With PBEsol, we obtain for the neutral point defect V_Ge in AlCo2Ge (P4/mmm, no. 123) (32-site supercell, all Δμ = 0 relative to the elemental phases) a defect formation enthalpy ΔHf of 1.51 eV.
With PET-OMat-S (machine-learned potential), we obtain for the neutral point defect Y_Pt in Al3Pt2Y (P-3m1, no. 164) (54-site supercell, all Δμ = 0 relative to the elemental phases) a defect formation enthalpy ΔHf of 2.95 eV.
Calculations on the neutral point defect V_Ni (next to 10 Co, 1 Ni and 1 Pd) in Co11Ni2Pd3 (Pm, no. 6) (32-site supercell, all Δμ = 0 relative to the elemental phases) with PBEsol yield a defect formation enthalpy ΔHf of 2.03 eV.
Calculations on the neutral point defect V_Ga (site 1 of 2) in Ga2MgSe2Te2 (P1, no. 1) (35-site supercell, all Δμ = 0 relative to the elemental phases) with PET-OMat-S+D3(BJ) (machine-learned potential) yield a defect formation enthalpy ΔHf of 2.74 eV.
Calculations on a neutral Ge-on-C antisite (site 1 of 4) in Ge7SiC4 (P3m1) (36-atom cell, from the pure elements) with PET-OMAD-S (machine-learned potential) yield a defect formation enthalpy ΔHf of -0.52 eV.
With HSE06, we obtain for the neutral point defect V_Zn (next to 4 Ir and 8 Zn) in Au2IrZn5 (C2/m, no. 12) (32-site supercell, all Δμ = 0 relative to the elemental phases) (remark: doubtful: it includes the strain energy of another functional's geometry) a defect formation enthalpy ΔHf of -0.08 eV.
With rVV10, we obtain for the neutral point defect V_Se (site 1 of 6) in Mo3S2Se6W (Pm, no. 6) (24-site supercell, all Δμ = 0 relative to the elemental phases) a defect formation enthalpy ΔHf of 2.68 eV.
Calculations on the neutral point defect Ga_Sb (site 2 of 3) in As2Ga7P2Sb3 (Cm, no. 8) (28-site supercell, all Δμ = 0 relative to the elemental phases) with r2SCAN+rVV10 (remark: doubtful: it includes the strain energy of another functional's geometry) yield a defect formation enthalpy ΔHf of 1.19 eV.
With r2SCAN+D3(BJ)-ATM, we obtain for the neutral point defect V_H in a sheet of BrH3O (35-site supercell, all Δμ = 0 relative to the elemental phases) a defect formation enthalpy ΔHf of 2.20 eV.
With LDA, we obtain for a neutral N vacancy (next to 2 Al, 3 In and 1 Sc) in Sc4In3AlN8 (Pm) (32-atom cell, from the pure elements) (remark: doubtful: it includes the strain energy of another functional's geometry) a defect formation enthalpy ΔHf of 2.48 eV.
Calculations on the neutral point defect V_Ti in NScTi (Pnma, no. 62) (24-site supercell, all Δμ = 0 relative to the elemental phases) with PBEsol yield a defect formation enthalpy ΔHf of 3.09 eV.
With SevenNet-0 (machine-learned potential), we obtain for the neutral point defect Fe_Cu (site 1 of 2) in Cu2FePt (I-4m2, no. 119) (32-site supercell, all Δμ = 0 relative to the elemental phases) a defect formation enthalpy ΔHf of -0.01 eV.
With SCAN+rVV10, we obtain for the neutral point defect N_i in N4Ta3V (P-6m2, no. 187) (32-site supercell, all Δμ = 0 relative to the elemental phases) (remark: doubtful: it includes the strain energy of another functional's geometry) a defect formation enthalpy ΔHf of 4.09 eV.
Calculations on the neutral point defect Si_Li in BaLi2SiTe4 (I-42m, no. 121) (32-site supercell, all Δμ = 0 relative to the elemental phases) with PBEsol yield a defect formation enthalpy ΔHf of 3.33 eV.
Calculations on the neutral point defect Vac_V (site 1 of 4) in GeV6W (Amm2, no. 38) (32-site supercell, all Δμ = 0 relative to the elemental phases) with PBEsol yield a defect formation enthalpy ΔHf of 2.73 eV.
With HSE06, we obtain for a neutral Hf vacancy (10-fold site) in a sheet of Hf3Se2 (20-atom cell, Hf-rich) (remark: doubtful: it includes the strain energy of another functional's geometry) a defect formation enthalpy ΔHf of 3.95 eV.
Calculations on the neutral point defect V_Sb (site 2 of 6) in Al2GaInSb4 (Amm2, no. 38) (32-site supercell, all Δμ = 0 relative to the elemental phases) with PET-OMat-S (machine-learned potential) yield a defect formation enthalpy ΔHf of 2.51 eV.
Calculations on the neutral point defect W_Mo (site 1 of 2) in Mo3Se8W (Imm2, no. 44) (24-site supercell, all Δμ = 0 relative to the elemental phases) with optB88-vdW (remark: doubtful: it includes the strain energy of another functional's geometry) yield a defect formation enthalpy ΔHf of 0.35 eV.
With HSE06, we obtain for the neutral point defect N_i in BaIr4La8 (P-1, no. 2) (26-site supercell, all Δμ = 0 relative to the elemental phases) (remark: doubtful: it includes the strain energy of another functional's geometry) a defect formation enthalpy ΔHf of -1.40 eV.
With PET-OMAD-S (machine-learned potential), we obtain for the neutral point defect V_Sn (10-fold site) in MgSn2Y (I-42m, no. 121) (32-site supercell, all Δμ = 0 relative to the elemental phases) a defect formation enthalpy ΔHf of 1.93 eV.
Calculations on a neutral In vacancy in Ti3InO (Cmcm) (30-atom cell, from the pure elements) with PBEsol yield a defect formation enthalpy ΔHf of 2.50 eV.
Calculations on the neutral point defect V_Ge (next to 2 Ge and 2 Si) in GeSi2 (Fmmm, no. 69) (Si-rich limit, 60-atom supercell) with AM05 (remark: doubtful: it includes the strain energy of another functional's geometry) yield a defect formation enthalpy ΔHf of 2.80 eV.
Calculations on a neutral Al-on-Mn antisite (next to 8 Al and 6 Mn) in Mn3FeAl4 (P4/mmm) (32-atom cell, from the pure elements) with vdW-DF-cx (remark: doubtful: it includes the strain energy of another functional's geometry) yield a defect formation enthalpy ΔHf of 0.74 eV.
With PBEsol, we obtain for the neutral point defect Ca_Mg (site 4 of 5) in CaMg14Zr (P4/mmm, no. 123) (32-site supercell, all Δμ = 0 relative to the elemental phases) a defect formation enthalpy ΔHf of 0.29 eV.
Calculations on the neutral point defect Cr_Ta in CrPd9Ta2 (P4/mmm, no. 123) (24-site supercell, all Δμ = 0 relative to the elemental phases) with PBEsol yield a defect formation enthalpy ΔHf of 1.31 eV.
With LDA, we obtain for the neutral point defect V_Cu in ClCuH3N (I2_13, no. 199) (48-site supercell, all Δμ = 0 relative to the elemental phases) (remark: doubtful: it includes the strain energy of another functional's geometry) a defect formation enthalpy ΔHf of 1.60 eV.
Calculations on the neutral point defect Zn_Ge in GeRb2Zn (Cmcm, no. 63) (32-site supercell, all Δμ = 0 relative to the elemental phases) with PBEsol (remark: doubtful) yield a defect formation enthalpy ΔHf of 1.58 eV.
With SCAN+rVV10, we obtain for the neutral point defect V_Mo (next to 8 Mo) in Mo5NbW2 (I4/mmm, no. 139) (32-site supercell, all Δμ = 0 relative to the elemental phases) (remark: doubtful: it includes the strain energy of another functional's geometry) a defect formation enthalpy ΔHf of 4.10 eV.
Calculations on the neutral point defect V_Ni in CoCu2Ni (P3m1, no. 156) (36-site supercell, all Δμ = 0 relative to the elemental phases) with PET-OMat-S (machine-learned potential) yield a defect formation enthalpy ΔHf of 1.57 eV.
With r²SCAN, we obtain for the neutral point defect V_Bi in BiScZr (I4/mmm, no. 139) (30-site supercell, all Δμ = 0 relative to the elemental phases) a defect formation enthalpy ΔHf of 3.98 eV.
With LAK, we obtain for a neutral Li interstitial in CsAgPSe3 (P21/c) (24-atom cell, from the pure elements) (remark: doubtful: it includes the strain energy of another functional's geometry) a defect formation enthalpy ΔHf of 0.14 eV.
Calculations on the neutral point defect V_Mg (10-fold site) in In3Mg2Rh (Pmma, no. 51) (24-site supercell, all Δμ = 0 relative to the elemental phases) with r2SCAN+D3(BJ)-ATM (remark: doubtful: it includes the strain energy of another functional's geometry) yield a defect formation enthalpy ΔHf of 1.32 eV.